First-principles data

With r2SCAN, of the electrons alone, at long wavelengths, we obtain for Bi2GeTe4 [R-3m, no. 166] a birefringence magnitude of 1.073 and a refractive index of 5.421.